First-principles data

With DFT-r2SCAN, we obtain for an O atom (bonded to 2 In and 2 Zn; 3.14 Å from the defect) at an O vacancy holding two H (charge 0; as two H on metals; the missing O was bonded to 3 In; nearest metals In at 1.9 Å, In at 2.2 Å, In at 2.3 Å, Zn at 2.9 Å and Zn at 3.2 Å) in amorphous In-Ga-Zn oxide (In:Ga:Zn = 4:2:3) (remark: not checked against measurements; a learned potential made the glass; with the core hole its sign may differ) an O 1s binding energy shift in the initial-state approximation, relative to the O mean in the pristine film of -0.12 eV and a defect-induced initial-state shift in the O 1s binding energy of the same atom of -0.07 eV.